DFT results

1. Mg₂ZnI₆ [C2/m]: r2SCAN+D3(BJ) enthalpy of formation -1.25 eV/atom
2. Hf₂GaC [R3m]: HSE06 (remark: doubtful: it includes the strain energy of another functional's geometry) enthalpy of formation -0.83 eV/atom
3. Rh₂CuGa [Fm-3m]: RPA@r2SCAN enthalpy of formation -0.39 eV/atom
4. AlB4N5 [I-4]: vdW-DF2 (remark: doubtful: it includes the strain energy of another functional's geometry) enthalpy of formation -1.26 eV/atom
5. Na₂Cd₂SSe₂ [C2/m]: r2SCAN+SOC (remark: doubtful: it includes the strain energy of another functional's geometry) enthalpy of formation -0.98 eV/atom
6. Y₂C [P6₃/mmc]: PET-OMAD-S (machine-learned potential) enthalpy of formation -0.32 eV/atom
7. Al₂SeS [P2/m]: SCAN+rVV10 enthalpy of formation -0.93 eV/atom
8. C₂SiGe₃ [Cm]: PET-OMAD-S (machine-learned potential) enthalpy of formation 0.40 eV/atom
9. Ga₃Al₂N₄P [R3m]: LDA (remark: doubtful: it includes the strain energy of another functional's geometry) enthalpy of formation -0.89 eV/atom
10. SrPdAu₄ [P-6m2]: HSE06 enthalpy of formation -0.52 eV/atom
11. In₄Ge₂TeS [I-4]: r2SCAN enthalpy of formation -0.28 eV/atom
12. Nowotny–Juza LiMgAs: PBEsol enthalpy of formation -0.74 eV/atom